Simulation summary

Task: estimate the DFT (r2SCAN) result for the point defect Sb(Bi) in Laves phase CsBi2 (No. 227) (1 in 16) (remark: doubtful).
Answer: DOS within ~0.4 eV of E_F 0.336 states/eV per atom